First-principles data

| crystal | symmetry | system | method | remark | principal ²⁷Al hyperfine value (smallest in size) [MHz] | principal ²⁷Al hyperfine value (middle in size) [MHz] | principal ²⁷Al hyperfine value (largest in size) [MHz] |
|---|---|---|---|---|---|---|---|
| alpha-Al2O3 | R-3c, #167 | substitutional zirconium on the aluminum site, charge 0, spin 1/2, about C1 symmetry, nucleus: Al with 6 O at 1.83 to 1.98 Å, 3.64 Å from the atom with the most spin | HSE06 | the isotropic part lacks core polarization | 17.2 | 17.4 | 20.1 |